{"compound": "a-InGaZnO (In:Ga:Zn = 2:2:1)", "system": "O atom (bonded to 3 In and 1 Ga; 3.14 Å from the defect) at interstitial H (charge -1; as H on metal; nearest metals In at 1.8 Å, In at 2.1 Å, Ga at 3.3 Å, Zn at 3.4 Å and In at 3.6 Å)", "method": "HSE06 on r²SCAN geometries", "remark": "such values missed their lab check; a learned potential made the glass; usually not the lowest form at this charge", "oxygen-17 quadrupolar coupling C_Q [MHz]": 1.89}
{"compound": "Pbca-Hf0.5Zr0.5O2 (antipolar orthorhombic polymorph)", "system": "coherent with the (111) plane of the polar phase at -3% biaxial strain, in its own most stable orientation, one SQS supercell (Hf16Zr16O64)", "method": "DFT (PBEsol)", "remark": "not checked against measurements", "calculated energy band gap [eV]": 4.0}